Simulation summary

PET-MAD-S 1.6 (machine-learned potential) predicts that tetragonal ordered HgS0.25Se0.5Te0.25 (space group P-4m2) has a lowest zone-centre optic mode frequency (negative when imaginary) of 16.85 cm⁻¹.

r2SCAN meta-GGA gives triclinic SnKS3 (space group P-1) a lowest zone-centre optic mode frequency (negative when imaginary) of 59.92 cm⁻¹.

Stillinger-Weber (force field) gives rhombohedral Hg3Cd4S6Se (space group R3m) (2 GPa) a lowest zone-centre optic mode frequency (negative when imaginary) of 28.78 cm⁻¹.

GGA-PBEsol gives rhombohedral ordered In0.2Sc0.2Al0.6N (space group R3m) (+2.4% uniaxial deformation along [0001]) a lowest zone-centre optic mode frequency (negative when imaginary) of 69.87 cm⁻¹, an ε∞ (isotropic average) of 5.876 and a long-wavelength index of refraction (isotropic average) of 2.424.

r2SCAN meta-GGA predicts that BaZnBO3F (space group P-6) has a lowest zone-centre optic mode frequency (negative when imaginary) of 119.0 cm⁻¹, an ε∞ (isotropic average) of 2.900, a long-wavelength index of refraction (isotropic average) of 1.703 and a birefringence (ne − no) of -0.045.

r2SCAN meta-GGA gives cubic antiperovskite Ca3GeO a lowest zone-centre optic mode frequency (negative when imaginary) of 93.41 cm⁻¹.

r²SCAN+rVV10 gives trigonal ordered SnW0.5Mo0.5S4 (space group P3m1) a lowest zone-centre optic mode frequency (negative when imaginary) of -35.17 cm⁻¹.

MACE-MPA-0 (machine-learned potential) gives orthorhombic ordered Ba0.5Ca0.5AgSn (space group Imm2) ((100) plane strained biaxially by -1.5%) a lowest zone-centre optic mode frequency (negative when imaginary) of 42.46 cm⁻¹.

Stillinger-Weber (force field) gives beta-HgS (space group F-43m) (+3% biaxial strain in the (001) plane) a lowest zone-centre optic mode frequency (negative when imaginary) of 338.5 cm⁻¹.

GGA-PBEsol predicts that orthorhombic Sn2CaTe3 (space group Immm) has a lowest zone-centre optic mode frequency (negative when imaginary) of 46.43 cm⁻¹.

r2SCAN meta-GGA predicts that monoclinic Ga3BNP3 (space group Cm) (lattice parameters set to Ga3BNAs3 values) has a lowest zone-centre optic mode frequency (negative when imaginary) of 75.41 cm⁻¹.

r2SCAN meta-GGA gives rhombohedral ordered In0.75Al0.25Sb0.5As0.5 (space group R3m) ((0001) plane strained biaxially by -1.2%) a lowest zone-centre optic mode frequency (negative when imaginary) of 29.35 cm⁻¹.

r2SCAN meta-GGA gives orthorhombic Pt2Nb (space group Immm) ((001) plane strained biaxially by +1.6%) a lowest zone-centre optic mode frequency (negative when imaginary) of 96.76 cm⁻¹.

HSE06 hybrid DFT gives In3Al2P2As3 (space group Imm2) (+3% shear strain between [100] and [001]) a lowest zone-centre optic mode frequency (negative when imaginary) of 49.86 cm⁻¹.

HSE03 gives tetragonal CoTa2 (space group I4/mcm) a lowest zone-centre optic mode frequency (negative when imaginary) of 78.47 cm⁻¹.

PET-MAD-S 1.6+D3(BJ) (machine-learned potential) gives triclinic SiAsS (space group P-1) (+2.4% uniaxial deformation along [100]) a lowest zone-centre optic mode frequency (negative when imaginary) of 100.6 cm⁻¹.